Calculated properties

| Crystal | Symmetry | Method | Result |
|---|---|---|---|
| C5H4ClNO3S | P21/c | r²SCAN+rVV10 | energy separation between the two highest valence bands 0.00 eV |
| HfZnSi | Pnma | r2SCAN | volume per atom 15.8 Å^3/atom |
| Ca2TiIr3 | P63/mmc | r2SCAN | unscreened plasma frequency 3.84 eV; root mean square (RMS) electron velocity on the Fermi surface 3.58 ×10⁵ m/s; interconnect figure of merit ρλ 13.6 ×10⁻¹⁶ Ω m²; min. plasma freq. 3.59 eV; max. plasma freq. 4.30 eV; resistivity scaling figure of merit ρλ for the best axis 11.7 ×10⁻¹⁶ Ω m² |
| Ba2Pt4ZnSb3 | P-4m2 | r2SCAN | unscreened intraband plasma energy 4.07 eV; minimum unscreened plasma energy over polarizations 3.27 eV; lowest plasmon frequency 12.14 eV; solar absorptivity of the opaque material 46 %; daylight transmittance of a 10 nm film 32 %; width of the energy range where the principal components of Re ε differ in sign 0.00 eV |
| PbVF7 | P-1 | r²SCAN+rVV10 | electron mass in a direction 14° away from the perpendicular to the b–c plane 16 mₑ; electron m* at 15° relative to the c axis 20 mₑ |
| EuFe4P12 | Im-3 | r2SCAN | on-site magnetic moment m_Eu 6.61 μB; on-site magnetic moment m_Fe -0.41 μB |
| Ta4VMo5 | P4/mmm | r2SCAN | stiffness coefficient c11 393 GPa; stiffness coefficient c12 160 GPa; stiffness coefficient c13 162 GPa; stiffness coefficient c33 397 GPa; stiffness coefficient c44 49.2 GPa; stiffness coefficient c66 55.2 GPa |
| SrZnSn(PO4)2 | P-1 | r2SCAN | modulus of elasticity in shear 25.5 GPa; Young's modulus 63.9 GPa; Poisson's ratio (μ) 0.25; theoretical density 4.11 g cm⁻³; incompressibility K 38.1 GPa; universal anisotropy index A^U 1.2 |
| NdPdSb | P63/mmc | r2SCAN | density of states at the Fermi energy including spin-orbit interaction 0.33 per eV per atom |
| RbCaICl2 | P4/mmm | r²SCAN+rVV10 | magnitude of e²qQ/h at the Ca site 2.62 MHz; frequency of the uppermost Ca NQR line 0.561 MHz; V_zz at the I nucleus 8.22 ×10²¹ V/m²; I quadrupolar asymmetry parameter η_Q 0.00; magnitude of e²qQ/h at the I site 137 MHz; frequency of the uppermost I NQR line 41.0 MHz |
| Zr6As2N | C2/m | r2SCAN | magnitude of e²qQ/h at the N site 0.610 MHz; frequency of the uppermost N NQR line 0.563 MHz |
| C8H18Si2 | P21/c | r²SCAN+rVV10 | calculated E_gap 5.35 eV |
| PtAu2Sn2Ge2 | C2/m | r2SCAN | density of states at the Fermi energy including spin-orbit interaction 0.32 per eV per atom |
| NaLi2Np3S6 | C2/m | r²SCAN shifted to the HSE06 gap | n_b(589 nm) 2.98; n(589 nm) at 37° from c 2.81; refractive index at 589 nm for light polarized at 26° to a 2.51 |
| CoNi6Al | P4/mmm | r2SCAN | imaginary dielectric function ε_2 (interband only) at 3 eV 12; imaginary dielectric function ε_2 (interband only) at 5 eV 5.0 |
| VFeCoRu | Pmmm | r2SCAN | imaginary dielectric function ε_2 (interband only) at 3 eV 28; imaginary dielectric function ε_2 (interband only) at 5 eV 9.0 |